According to HSE06-D3(BJ)//r²SCAN+rVV10, the reaction Hf(NH2)3* + F* + NH3(g) → Hf(NH2)4* + HF(g) at a top Hf atom (originally bonded to already come out onto the surface, 6.3 Å from its site, and has 6 F) on fluorinated monoclinic HfO2(-111), with 18.3 F per nm² (in a rebuilt form of the surface, 1.31 nm² cell) (remark: not checked against measurements; the surface has many rebuilt forms, and lower ones may exist; the surface is metastable, as it has a lower form) has a ΔE_uptake of the ligand of 0.91 eV.

At the r²SCAN+rVV10 level, the reaction BuSH → SBu* + H* (by S-H scission, on the surface's metal atoms; BuSH = butanethiol) on Cu(100), with half a layer of Cl in fourfold hollows (c(2×2)) (1.01 nm² periodic slab model) (remark: other bonds change too) shows a d_TS(S–H) of the bond cleaved in the reaction of 1.76 angstrom and a lower limit on the imaginary-mode wavenumber at the TS of 641 1/cm.